Relaxed structures from a DFT study of N on Si's site at the Si core of the 90° Shockley partial in SiC (F-43m)

They can include metastable forms and reference structures, such as a clean host or a free molecule. Learned potentials proposed many of the starting structures, and made any amorphous part.

The defect in the dipole's cell (C288NSi287, charge +1), relaxed in r2SCAN:
576
Lattice="15.0888 -15.1411 0.0158 16.9147 15.1411 -0.0209 0 0 12.3218" pbc="T T T"
Si 17.472 -12.281 0.012
C 12.056 -10.413 0.011
Si 13.837 -9.777 0.01
C 8.443 -7.879 0.017
C 13.824 -7.882 0.007
Si 15.608 -7.253 0.006
C 15.645 -5.363 0.005
C 20.931 -5.396 0.005
Si 22.702 -4.794 0.021
Si 6.6 -4.696 0.012
Si 17.433 -4.735 0.003
C 22.754 -2.909 0.023
C 27.843 -2.923 0.007
C 6.528 -2.801 0.008
C 12.195 -2.822 0
C 17.539 -2.846 0
Si 2.873 -2.195 0.013
Si 14.035 -2.198 0.002
C 2.617 -0.308 0.035
C 14.29 -0.314 0.004
Si 0.812 0.321 0.006
Si 6.105 0.375 0.026
C 16.272 2.211 -0.003
C 27.271 2.158 0.006
Si 18.078 2.842 -0.006
Si 29.047 2.83 -0.006
Si 12.832 2.903 -0.003
C 18.152 4.733 0
C 23.549 4.683 0.029
C 12.868 4.766 0.003
Si 25.352 5.332 0.005
Si 14.633 5.38 0.001
Si 19.95 5.354 0.004
C 9.317 7.199 -0.005
C 14.636 7.256 0.005
C 19.966 7.254 0.002
Si 11.097 7.834 0.018
Si 16.402 7.889 -0.001
Si 21.755 7.888 0.007
C 11.074 9.698 0.046
C 16.363 9.775 -0.004
C 21.731 9.793 -0.003
Si 12.824 10.348 0.004
Si 18.128 10.41 -0.007
C 18.031 12.299 -0.014
Si 14.469 12.905 -0.017
Si 10.92 0.506 0.134
Si 23.544 2.755 0.065
Si 24.523 -2.328 0.169
C 25.056 -0.504 0.606
Si 8.803 0.531 1.117
C 26.591 -0.496 1.316
C 8.348 2.392 1.278
C 13.06 -12.935 1.546
Si 14.821 -12.295 1.549
C 14.742 -10.405 1.549
C 20.031 -10.365 1.531
Si 16.507 -9.77 1.547
C 11.13 -7.884 1.548
C 16.493 -7.885 1.545
C 21.789 -7.923 1.517
Si 12.93 -7.252 1.549
Si 18.261 -7.25 1.543
Si 23.548 -7.307 1.548
C 12.966 -5.35 1.548
C 18.294 -5.372 1.543
C 7.55 -5.293 1.549
Si 20.069 -4.761 1.543
Si 9.367 -4.66 1.511
Si 14.772 -4.729 1.547
C 20.152 -2.877 1.538
C 14.879 -2.836 1.548
C 9.41 -2.726 1.451
Si 11.338 -2.151 1.525
Si 16.697 -2.205 1.539
C 22.172 -0.386 1.488
C 16.933 -0.319 1.526
Si 18.76 0.308 1.498
Si 30.174 0.311 1.511
C 3.311 2.229 1.508
C 13.64 2.22 1.539
C 18.957 2.197 1.528
Si 15.423 2.85 1.54
Si 20.794 2.803 1.533
Si 5.031 2.924 1.518
Si 10.178 2.967 1.477
C 15.493 4.736 1.541
C 20.845 4.709 1.543
C 26.245 4.668 1.54
C 10.222 4.798 1.537
Si 6.697 5.355 1.51
Si 11.996 5.384 1.542
Si 17.275 5.368 1.54
C 17.29 7.259 1.54
C 22.667 7.254 1.55
Si 13.748 7.873 1.545
Si 19.072 7.892 1.54
C 13.712 9.748 1.548
C 19.042 9.79 1.536
Si 15.462 10.395 1.536
Si 20.822 10.433 1.536
C 15.371 12.28 1.524
Si 17.109 12.93 1.524
C 16.889 14.822 1.519
Si 11.132 -9.802 1.553
Si 7.544 -7.23 1.56
C 23.543 -5.46 1.556
Si 25.291 -4.845 1.624
C 3.828 -2.806 1.556
Si 21.926 -2.277 1.552
Si 26.965 -2.332 1.555
Si 5.612 -2.138 1.564
C 11.747 -0.295 1.587
C 5.35 -0.235 1.606
Si 3.491 0.341 1.558
Si 13.497 0.328 1.558
Si 26.271 2.728 1.552
Si 22.654 5.329 1.568
C 11.987 7.241 1.555
C 25.263 -3.002 1.713
C 24.384 2.106 1.656
Si 23.92 0.23 1.869
C 9.065 -0.234 2.862
Si 8.587 -2.087 3.011
C 29.28 -0.336 3.012
Si 21.341 0.266 3.018
Si 27.403 0.264 2.964
C 10.964 2.242 3.03
Si 7.553 2.965 2.982
C 7.581 4.803 3.044
C 15.735 -12.926 3.081
Si 17.486 -12.285 3.085
C 12.053 -10.42 3.089
C 17.401 -10.404 3.084
Si 13.836 -9.781 3.088
Si 19.148 -9.758 3.085
C 8.442 -7.881 3.097
C 13.825 -7.886 3.087
C 19.135 -7.891 3.08
Si 15.608 -7.256 3.085
Si 20.901 -7.292 3.073
Si 10.236 -7.228 3.085
C 15.647 -5.366 3.085
C 20.91 -5.433 3.077
C 10.256 -5.297 3.072
Si 22.673 -4.852 3.089
Si 12.081 -4.702 3.088
Si 17.433 -4.736 3.083
Si 6.65 -4.635 3.093
C 22.678 -3.026 3.087
C 27.849 -2.904 3.102
C 12.162 -2.801 3.096
C 17.536 -2.849 3.08
C 6.642 -2.659 3.09
Si 2.867 -2.196 3.089
Si 14.024 -2.191 3.091
Si 19.327 -2.228 3.076
C 2.631 -0.302 3.084
C 14.289 -0.307 3.111
C 19.546 -0.339 3.056
Si 0.827 0.322 3.068
Si 16.101 0.322 3.085
Si 10.846 0.353 3.08
C 16.278 2.21 3.078
C 21.657 2.154 3.096
C 27.247 2.164 3.065
C 5.822 2.354 3.075
Si 18.083 2.839 3.073
Si 29.037 2.82 3.06
Si 12.769 2.858 3.061
C 12.841 4.735 3.08
C 18.157 4.734 3.078
C 23.546 4.682 3.129
Si 25.352 5.329 3.087
Si 9.346 5.402 3.074
Si 14.618 5.363 3.08
Si 19.956 5.357 3.082
C 9.34 7.249 3.081
C 14.627 7.244 3.083
C 19.976 7.265 3.08
Si 11.109 7.848 3.102
Si 16.396 7.882 3.08
Si 21.771 7.906 3.085
C 11.091 9.697 3.128
C 16.36 9.77 3.076
C 21.762 9.832 3.076
Si 12.828 10.358 3.094
Si 18.124 10.407 3.074
C 18.027 12.297 3.065
Si 14.465 12.917 3.056
Si 6.008 0.501 3.224
Si 23.533 2.757 3.186
Si 24.358 -2.351 3.266
C 23.845 -0.517 3.731
Si 8.095 0.518 4.248
C 22.305 -0.507 4.403
C 26.735 -0.381 4.548
C 8.428 2.328 4.52
C 13.047 -12.937 4.62
Si 14.818 -12.3 4.625
C 14.739 -10.41 4.628
C 20.031 -10.363 4.631
Si 11.151 -9.779 4.631
Si 16.505 -9.775 4.627
C 11.14 -7.868 4.625
C 16.492 -7.889 4.625
C 21.782 -7.884 4.619
Si 18.26 -7.255 4.622
Si 23.55 -7.283 4.637
Si 7.543 -7.229 4.638
Si 12.936 -7.246 4.626
C 18.29 -5.378 4.622
C 23.547 -5.432 4.643
C 7.548 -5.294 4.633
C 12.971 -5.348 4.623
Si 20.065 -4.775 4.619
Si 9.361 -4.653 4.62
Si 14.776 -4.729 4.625
C 20.139 -2.901 4.618
C 3.807 -2.829 4.624
C 14.884 -2.84 4.624
C 9.396 -2.714 4.612
Si 21.909 -2.333 4.61
Si 26.961 -2.272 4.632
Si 16.699 -2.206 4.621
Si 5.572 -2.143 4.63
Si 11.29 -2.148 4.648
C 16.935 -0.32 4.621
Si 3.416 0.335 4.649
Si 13.424 0.341 4.644
Si 18.74 0.311 4.602
Si 30.156 0.31 4.57
C 3.258 2.23 4.622
C 13.61 2.223 4.612
C 18.944 2.202 4.617
Si 15.409 2.847 4.613
Si 20.773 2.817 4.621
Si 26.342 2.808 4.638
Si 4.976 2.913 4.626
Si 10.182 2.907 4.59
C 15.487 4.734 4.619
C 20.838 4.719 4.627
C 26.281 4.713 4.623
C 10.213 4.768 4.606
Si 22.647 5.341 4.649
Si 6.698 5.402 4.597
Si 11.984 5.372 4.625
Si 17.272 5.364 4.618
C 11.987 7.235 4.637
C 17.288 7.255 4.619
C 22.664 7.261 4.631
Si 13.749 7.868 4.626
Si 19.069 7.886 4.62
C 13.717 9.742 4.627
C 19.036 9.781 4.614
Si 15.463 10.397 4.615
Si 20.814 10.422 4.615
C 15.371 12.287 4.602
Si 17.111 12.932 4.602
C 16.894 14.826 4.584
Si 25.303 -4.826 4.683
C 25.28 -2.976 4.739
C 5.159 -0.28 4.686
C 11.555 -0.26 4.688
C 24.559 2.141 4.741
Si 24.989 0.258 4.953
C 7.824 -0.27 5.962
Si 21.514 0.256 6.048
Si 8.318 -2.127 6.094
C 19.634 -0.344 6.102
C 29.365 -0.338 6.127
Si 27.569 0.264 6.082
C 21.689 2.155 6.137
C 5.873 2.259 6.145
Si 7.58 2.939 6.102
C 7.581 4.79 6.127
Si 9.346 5.39 6.146
C 18.031 12.3 6.147
Si 14.472 12.909 6.144
C 15.714 -12.926 6.172
Si 17.458 -12.284 6.173
C 12.058 -10.413 6.172
C 17.398 -10.398 6.169
Si 13.839 -9.778 6.171
Si 19.146 -9.739 6.162
C 8.442 -7.876 6.178
C 13.826 -7.882 6.168
C 19.14 -7.869 6.163
Si 15.61 -7.255 6.167
Si 20.908 -7.255 6.161
Si 10.239 -7.234 6.165
C 15.647 -5.364 6.166
C 20.931 -5.386 6.166
C 10.268 -5.314 6.151
Si 22.703 -4.788 6.182
Si 6.6 -4.69 6.173
Si 12.089 -4.709 6.162
Si 17.435 -4.735 6.164
C 22.755 -2.904 6.184
C 27.847 -2.916 6.168
C 6.525 -2.795 6.169
C 12.189 -2.815 6.161
C 17.54 -2.847 6.161
Si 2.874 -2.195 6.174
Si 14.031 -2.195 6.163
Si 19.34 -2.228 6.152
C 2.617 -0.306 6.197
C 14.282 -0.31 6.163
Si 0.811 0.322 6.167
Si 16.086 0.322 6.151
Si 6.048 0.364 6.18
C 16.261 2.211 6.157
C 27.274 2.159 6.166
C 11.052 2.349 6.151
Si 18.072 2.841 6.154
Si 23.545 2.756 6.226
Si 29.051 2.831 6.155
Si 12.809 2.9 6.159
C 18.149 4.732 6.161
C 23.549 4.684 6.19
C 12.862 4.764 6.164
Si 25.352 5.334 6.166
Si 14.627 5.378 6.162
Si 19.948 5.354 6.165
C 9.342 7.241 6.156
C 14.635 7.255 6.166
C 19.966 7.254 6.163
Si 11.107 7.854 6.179
Si 16.4 7.888 6.16
Si 21.755 7.889 6.168
C 11.083 9.714 6.207
C 16.363 9.775 6.157
C 21.731 9.793 6.158
Si 12.829 10.356 6.166
Si 18.127 10.409 6.154
Si 24.525 -2.324 6.33
Si 10.902 0.503 6.301
C 25.058 -0.501 6.767
Si 8.807 0.512 7.338
C 26.592 -0.493 7.477
C 9.405 -2.709 7.617
C 22.172 -0.386 7.65
C 13.061 -12.934 7.711
Si 14.824 -12.295 7.716
C 14.743 -10.406 7.712
C 20.033 -10.364 7.69
Si 11.133 -9.801 7.713
Si 16.508 -9.772 7.709
C 11.131 -7.882 7.707
C 16.495 -7.886 7.707
C 21.78 -7.885 7.698
Si 12.931 -7.251 7.708
Si 18.264 -7.25 7.705
Si 23.55 -7.293 7.708
Si 7.544 -7.227 7.721
C 18.295 -5.371 7.705
C 23.545 -5.448 7.719
C 7.549 -5.289 7.71
C 12.966 -5.349 7.707
Si 20.072 -4.762 7.709
Si 9.365 -4.65 7.673
Si 14.773 -4.729 7.706
C 20.153 -2.877 7.702
C 3.826 -2.809 7.719
C 14.878 -2.835 7.707
Si 21.927 -2.277 7.715
Si 26.967 -2.329 7.715
Si 16.697 -2.205 7.699
Si 5.609 -2.141 7.733
Si 11.336 -2.145 7.69
C 16.932 -0.319 7.685
Si 3.481 0.345 7.728
Si 13.492 0.33 7.721
Si 18.76 0.307 7.658
Si 30.176 0.313 7.674
C 3.265 2.23 7.696
C 13.623 2.221 7.706
C 18.956 2.197 7.687
C 8.439 2.324 7.654
Si 26.272 2.728 7.713
Si 20.793 2.803 7.693
Si 4.979 2.91 7.67
Si 15.412 2.85 7.703
Si 10.188 2.953 7.69
C 15.49 4.736 7.702
C 20.845 4.709 7.703
C 26.245 4.669 7.7
C 10.218 4.797 7.698
Si 22.654 5.329 7.728
Si 6.696 5.405 7.662
Si 11.99 5.384 7.703
Si 17.273 5.367 7.701
C 11.989 7.244 7.716
C 17.289 7.259 7.701
C 22.667 7.255 7.711
Si 13.749 7.874 7.707
Si 19.071 7.891 7.701
C 13.715 9.75 7.709
C 19.041 9.789 7.697
Si 15.464 10.396 7.697
Si 20.82 10.433 7.697
C 15.372 12.282 7.686
Si 17.11 12.931 7.686
C 16.892 14.824 7.683
Si 25.294 -4.838 7.785
C 5.341 -0.25 7.781
C 11.745 -0.29 7.755
C 24.385 2.107 7.817
C 25.265 -2.996 7.875
Si 23.921 0.231 8.03
C 9.075 -0.242 9.083
Si 27.403 0.265 9.125
Si 13.836 -9.781 9.249
Si 19.148 -9.757 9.237
C 13.825 -7.886 9.247
C 19.135 -7.89 9.245
Si 15.608 -7.255 9.246
Si 20.901 -7.293 9.247
Si 10.236 -7.229 9.245
C 15.647 -5.366 9.245
C 10.257 -5.298 9.231
Si 12.081 -4.702 9.247
Si 17.433 -4.736 9.244
C 17.536 -2.849 9.24
Si 19.327 -2.228 9.238
Si 8.591 -2.091 9.195
C 19.546 -0.339 9.216
C 29.28 -0.336 9.173
Si 0.827 0.323 9.237
Si 16.103 0.322 9.245
Si 21.341 0.265 9.179
C 10.965 2.242 9.244
C 16.279 2.211 9.236
C 27.247 2.164 9.227
C 5.82 2.359 9.221
Si 18.084 2.839 9.232
Si 29.036 2.82 9.223
Si 12.77 2.858 9.247
Si 7.554 2.969 9.204
C 12.842 4.735 9.244
C 18.157 4.734 9.238
C 7.583 4.805 9.197
Si 25.352 5.329 9.248
Si 9.348 5.404 9.229
Si 14.618 5.363 9.242
Si 19.956 5.357 9.243
C 14.627 7.244 9.245
C 9.34 7.251 9.241
C 19.977 7.265 9.241
Si 16.396 7.883 9.241
Si 21.771 7.906 9.247
C 16.36 9.771 9.238
C 21.763 9.833 9.238
Si 18.125 10.408 9.235
C 18.028 12.298 9.227
Si 14.466 12.917 9.217
C 15.735 -12.925 9.26
Si 17.486 -12.284 9.263
C 12.053 -10.42 9.25
C 17.401 -10.403 9.251
C 8.442 -7.881 9.258
C 20.91 -5.434 9.252
Si 22.673 -4.853 9.254
Si 6.651 -4.634 9.258
C 22.678 -3.027 9.251
C 27.849 -2.904 9.263
C 12.164 -2.802 9.257
C 6.644 -2.658 9.259
Si 2.868 -2.195 9.252
Si 14.025 -2.191 9.251
C 2.632 -0.301 9.257
C 14.293 -0.307 9.271
Si 10.855 0.352 9.262
C 21.657 2.154 9.256
Si 23.533 2.757 9.346
C 23.546 4.682 9.29
Si 11.11 7.848 9.26
C 11.092 9.698 9.289
Si 12.828 10.359 9.254
Si 24.358 -2.351 9.428
Si 6.01 0.511 9.381
C 23.844 -0.518 9.893
Si 8.079 0.532 10.45
C 22.304 -0.507 10.565
C 26.733 -0.383 10.709
Si 30.154 0.309 10.733
C 16.891 14.825 10.747
C 13.045 -12.938 10.785
Si 14.816 -12.3 10.792
C 14.738 -10.409 10.791
C 20.03 -10.359 10.789
Si 11.15 -9.78 10.791
Si 16.504 -9.773 10.789
C 11.14 -7.87 10.784
C 16.49 -7.888 10.787
C 21.792 -7.923 10.801
Si 18.258 -7.255 10.783
Si 23.549 -7.297 10.797
Si 7.543 -7.232 10.799
Si 12.935 -7.247 10.786
C 12.972 -5.35 10.783
C 18.288 -5.378 10.785
C 23.545 -5.443 10.807
C 7.549 -5.298 10.795
Si 20.063 -4.774 10.785
Si 25.3 -4.833 10.843
Si 9.365 -4.664 10.783
Si 14.776 -4.729 10.785
C 20.137 -2.9 10.782
C 3.812 -2.822 10.787
C 14.885 -2.841 10.784
C 9.404 -2.733 10.78
Si 21.908 -2.334 10.772
Si 26.959 -2.275 10.793
Si 11.297 -2.154 10.813
Si 16.699 -2.205 10.781
Si 5.578 -2.137 10.799
C 16.937 -0.32 10.781
Si 3.426 0.336 10.819
Si 13.437 0.339 10.807
Si 18.741 0.312 10.763
C 3.304 2.232 10.809
C 13.63 2.222 10.779
C 18.945 2.203 10.776
Si 15.421 2.847 10.775
Si 20.774 2.818 10.781
Si 26.341 2.807 10.799
Si 5.027 2.932 10.778
Si 10.172 2.922 10.8
C 15.491 4.734 10.781
C 20.838 4.719 10.788
C 26.28 4.712 10.783
C 10.22 4.771 10.766
Si 22.647 5.34 10.81
Si 6.7 5.351 10.75
Si 11.991 5.374 10.785
Si 17.275 5.365 10.779
C 11.985 7.234 10.798
C 17.289 7.256 10.78
C 22.664 7.261 10.792
Si 13.748 7.868 10.787
Si 19.071 7.887 10.781
C 13.715 9.74 10.788
C 19.039 9.783 10.775
Si 15.462 10.396 10.777
Si 20.817 10.425 10.776
C 15.37 12.286 10.763
Si 17.11 12.932 10.764
C 25.278 -2.981 10.901
C 5.175 -0.255 10.866
C 11.574 -0.267 10.856
C 24.558 2.14 10.902
C 8.356 2.397 10.879
Si 24.988 0.257 11.115
C 7.837 -0.304 12.115
Si 21.513 0.257 12.209
Si 27.567 0.262 12.243
C 15.724 -12.926 12.332
C 17.4 -10.397 12.33
Si 19.145 -9.739 12.323
C 19.139 -7.872 12.324
Si 20.909 -7.269 12.322
Si 10.241 -7.239 12.326
C 10.271 -5.324 12.313
Si 12.091 -4.715 12.324
Si 8.328 -2.154 12.255
Si 19.338 -2.225 12.313
C 19.633 -0.342 12.263
C 29.361 -0.341 12.288
Si 16.092 0.322 12.313
C 21.689 2.156 12.298
C 6.102 2.344 12.297
C 11.08 2.351 12.31
N 7.587 2.94 12.268
C 7.583 4.575 12.284
Si 9.349 5.338 12.305
